Simulation summary

PW6B95-D3(BJ)//ωB97X-D3(BJ) gives the reactant complex of the gas-phase reaction Ru(C2H5)Cp(CO)2 + Si(NH2)(OSiH3)3 → Ru(NH2)Cp(CO)2 + Si(OSiH3)3(CH2CH3) (singlet; second reactant: a molecular model of an amino group on oxide; surface modeled: silicon oxynitride) (remark: not checked against measurements) an enthalpy change from the free reactants at 298 K of -30.5 kJ mol⁻¹. PBE0-D3(BJ)//ωB97X-D3(BJ) gives the product complex of the vapor-phase ligand redistribution Ti(CH₃)F₃ + Al(CH₃)₃ → Ti(CH₃)₂F₂ + Al(CH₃)₂F (singlet spin state) (remark: not checked against measurements) an enthalpy change from the free reactants at 298 K of -108.3 kJ mol⁻¹. ωB97M-V//ωB97X-D3(BJ) gives the product complex of the gas-phase oxygen transfer Mo(CH2CHCHCH2)2 + N2O → MoO(CH2CHCHCH2)2 + N2 (in the S = 1 spin state) (remark: not checked against measurements) an enthalpy change from the free reactants at 298 K of -290.1 kJ mol⁻¹. r2SCAN-D4//ωB97X-D3(BJ) gives the entrance complex for the Al(C₂H₄)(C₂H₅)₂ + HF abstraction channel of the gas-phase F + Al(C₂H₅)₃ reaction (doublet spin state) (remark: not checked against measurements) an enthalpy change from the free reactants at 298 K of -414.7 kJ mol⁻¹. PBE0-D3(BJ)//ωB97X-D3(BJ) predicts that the reactant complex of the gas-phase oxidative addition Rh(EtCp)(CO) + SiH2Cl2 → RhH(SiHCl2)(EtCp)(CO) (singlet spin state) (remark: not checked against measurements) has an enthalpy change from the free reactants at 298 K of -89.0 kJ mol⁻¹. PW6B95-D3(BJ)//ωB97X-D3(BJ) gives the reactant complex of the gas-phase protolysis Rh(acac)(cod) + (CH3)2NNH2 → Rh(CH3N(CH3)NH)(cod) + Hacac (singlet; Hacac: acetylacetone (enol), acac: acetylacetonate, cod: 1,5-cyclooctadiene) (remark: not checked against measurements) an enthalpy change from the free reactants at 298 K of -17.6 kJ mol⁻¹. PW6B95-D3(BJ)//ωB97X-D3(BJ) gives the post-reactive complex in the gas-phase reaction of Si(NH₂)₃(OCH₃) with NH₃ to give Si(NH₂)₄ and CH₃OH (singlet spin state) (remark: not checked against measurements) an enthalpy change from the free reactants at 298 K of 22.3 kJ mol⁻¹. PBE0-D3(BJ)//ωB97X-D3(BJ) predicts that the reactant complex of the gas-phase protolysis Al(CH3CH(CH3)O)(CH3)2 + CH3CH2OH → Al(CH3CH2O)(CH3)2 + CH3CH(CH3)OH (singlet spin state) (remark: not checked against measurements) has an enthalpy change from the free reactants at 298 K of -84.8 kJ mol⁻¹. ωB97M-V//ωB97X-D3(BJ) predicts that the reactant complex of the gas-phase protolysis MoHCp(CO)3 + HCOOH → MoH(HCOO)(CO)3 + CpH (singlet spin state) (remark: not checked against measurements) has an enthalpy change from the free reactants at 298 K of -21.1 kJ mol⁻¹. r2SCAN-D4//ωB97X-D3(BJ) predicts that the reactant complex of the gas-phase abstraction Ga(C2H5)3 + CH3 → Ga(CH3CH)(C2H5)2 + CH4 (doublet) (remark: not checked against measurements) has an enthalpy change from the free reactants at 298 K of -24.5 kJ mol⁻¹. PW6B95-D3(BJ)//ωB97X-D3(BJ) gives the reactant complex (RC) of the protolysis WO(NH₂)F₃(g) + NH₃(g) → WO(NH₂)₂F₂(g) + HF(g) (singlet spin state) (remark: not checked against measurements) an enthalpy change from the free reactants at 298 K of -94.2 kJ mol⁻¹. PW6B95-D3(BJ)//ωB97X-D3(BJ) gives the reactant complex of the gas-phase protolysis WO(NH2)2Cl2 + NH3 → WO(NH2)3Cl + HCl (singlet) (remark: not checked against measurements) an enthalpy change from the free reactants at 298 K of -68.5 kJ mol⁻¹. PW6B95-D3(BJ)//ωB97X-D3(BJ) predicts that the product complex of the gas-phase silylation Rh(CH2CHCH2)3 + Si2Cl6 → Rh(CH2CHCH2)2(SiCl3) + SiCl3CH2CHCH2 (singlet) (remark: not checked against measurements) has an enthalpy change from the free reactants at 298 K of -144.1 kJ mol⁻¹. PBE0-D3(BJ)//ωB97X-D3(BJ) gives the reactant complex (RC) of the protolysis HfCl₂F₂(g) + HF(g) → HfClF₃(g) + HCl(g) (singlet spin state) (remark: not checked against measurements) an enthalpy change from the free reactants at 298 K of -31.1 kJ mol⁻¹. r2SCAN-D4//ωB97X-D3(BJ) gives an intermediate of the gas-phase ligand exchange MoO2I2 + BCl3 → MoO2ClI + BCl2I (singlet, with both the old and the new bonds) (remark: not checked against measurements) an enthalpy change from the free reactants at 298 K of 49.5 kJ mol⁻¹. ωB97M-V//ωB97X-D3(BJ) gives the precursor complex for the gas-phase WCl₅ + GeH₂ → W(GeH₂Cl)Cl₄ insertion (doublet spin state) (remark: not checked against measurements; strong spin-orbit coupling is left out) an enthalpy change from the free reactants at 298 K of -112.5 kJ mol⁻¹. PW6B95-D3(BJ)//ωB97X-D3(BJ) predicts that the product complex of the vapor-phase ligand redistribution MoF₅ + AlI₃ → MoF₄I + AlFI₂ (doublet spin state) (remark: not checked against measurements) has an enthalpy change from the free reactants at 298 K of -193.3 kJ mol⁻¹. PW6B95-D3(BJ)//ωB97X-D3(BJ) gives the reactant complex of the gas-phase protolysis Pt(CH3)(cod)(OH) + H2O → Pt(cod)(OH)2 + CH4 (singlet; cod: 1,5-cyclooctadiene) (remark: not checked against measurements) an enthalpy change from the free reactants at 298 K of -37.6 kJ mol⁻¹. ωB97M-V//ωB97X-D3(BJ) gives the reactant complex of the gas-phase abstraction Sc(acac)3 + OH → Sc(CH3C(O)CHC(CH2)O)(acac)2 + H2O (doublet; acac: acetylacetonate) (remark: not checked against measurements) an enthalpy change from the free reactants at 298 K of -38.6 kJ mol⁻¹. PW6B95-D3(BJ)//ωB97X-D3(BJ) predicts that the reactant complex of the gas-phase protolysis Al(CH3CH(CH3)O)(CH3)2 + CH3SH → Al(CH3CH(CH3)O)(CH3S)(CH3) + CH4 (singlet spin state) (remark: not checked against measurements) has an enthalpy change from the free reactants at 298 K of -56.1 kJ mol⁻¹. PBE0-D3(BJ)//ωB97X-D3(BJ) predicts that the precursor complex for the gas-phase Ta(CH₃)₃Cl₂ + SiHCl → Ta(SiHClCH₃)(CH₃)₂Cl₂ insertion (singlet spin state) (remark: not checked against measurements) has an enthalpy change from the free reactants at 298 K of -88.7 kJ mol⁻¹. ωB97M-V//ωB97X-D3(BJ) predicts that the reactant complex (RC) of the protolysis Al(C₂H₅)(OH)₂(g) + H₂O(g) → Al(OH)₃(g) + C₂H₆(g) (singlet spin state) (remark: not checked against measurements) has an enthalpy change from the free reactants at 298 K of -79.0 kJ mol⁻¹. r2SCAN-D4//ωB97X-D3(BJ) gives the reactant complex of the gas-phase ligand exchange Sc(C2H5)2Cl + Zn(C2H5)2 → Sc(C2H5)3 + Zn(C2H5)Cl (singlet) (remark: not checked against measurements) an enthalpy change from the free reactants at 298 K of -107.2 kJ mol⁻¹. PW6B95-D3(BJ)//ωB97X-D3(BJ) predicts that the product complex of the vapor-phase ligand redistribution SiCl₃CH₃ + Al(CH₃)₃ → SiCl₂(CH₃)₂ + Al(CH₃)₂Cl (singlet spin state) (remark: not checked against measurements) has an enthalpy change from the free reactants at 298 K of -131.7 kJ mol⁻¹. r2SCAN-D4//ωB97X-D3(BJ) gives the reactant complex (RC) of the protolysis RhCl₃(g) + PH₃(g) → Rh(PH₂)Cl₂(g) + HCl(g) (singlet spin state) (remark: not checked against measurements; a ground state's spin is unsure) an enthalpy change from the free reactants at 298 K of -188.9 kJ mol⁻¹. ωB97M-V//ωB97X-D3(BJ) predicts that an intermediate of the proton-transfer (protolysis) reaction IrCl₃ + N₂H₄ → Ir(NH₂NH)Cl₂ + HCl in the gas phase (triplet, whose only reacting bonds are the old H-N and the new Ir-N) (remark: not checked against measurements; strong spin-orbit coupling is left out) has an enthalpy change from the free reactants at 298 K of -63.5 kJ mol⁻¹. r2SCAN-D4//ωB97X-D3(BJ) predicts that the reactant-complex minimum on the gas-phase potential energy surface for the protolysis RhCl₃ + CH₃C(O)OH → Rh(CH₃C(O)O)Cl₂ + HCl (singlet spin state) (remark: not checked against measurements; a ground state's spin is unsure) has an enthalpy change from the free reactants at 298 K of -120.5 kJ mol⁻¹. PBE0-D3(BJ)//ωB97X-D3(BJ) predicts that the reactant complex (RC) of the protolysis Pt(NH₂)F₅(g) + NH₃(g) → Pt(NH₂)₂F₄(g) + HF(g) (in the S = 1 spin state) (remark: not checked against measurements; strong spin-orbit coupling is left out) has an enthalpy change from the free reactants at 298 K of -111.9 kJ mol⁻¹. PBE0-D3(BJ)//ωB97X-D3(BJ) predicts that the product complex of the gas-phase ligand exchange Cu(iPr-amd) + SiH(CH3)3 → CuH + Si(CH3)3(N(C(CH3)(NCH(CH3)2))(CH(CH3)2)) (singlet; iPr-amd: N,N'-diisopropylacetamidinate) (remark: not checked against measurements) has an enthalpy change from the free reactants at 298 K of -128.9 kJ mol⁻¹. r2SCAN-D4//ωB97X-D3(BJ) predicts that the reactant complex (RC) for the ligand-exchange reaction TaBr₅ + SiH(CH₃)₃ → TaHBr₄ + SiBr(CH₃)₃ in the gas phase (singlet spin state) (remark: not checked against measurements) has an enthalpy change from the free reactants at 298 K of -45.7 kJ mol⁻¹. ωB97M-V//ωB97X-D3(BJ) gives a reaction intermediate of Ru(CH₂CHCH₂)₂ + Si₂H₆ → Ru(CH₂CHCH₂)₂(SiH₃)₂ (oxidative addition, gas phase) (on the singlet surface, new bonds made with the old ones still present) (remark: not checked against measurements) an enthalpy change from the free reactants at 298 K of -172.1 kJ mol⁻¹. r2SCAN-D4//ωB97X-D3(BJ) gives the post-reactive complex in the gas-phase reaction of Pt(CH₃O)₂F₄ with CH₃OH to give Pt(CH₃O)₃F₃ and HF (in the S = 1 spin state) (remark: not checked against measurements; strong spin-orbit coupling is left out) an enthalpy change from the free reactants at 298 K of -73.0 kJ mol⁻¹.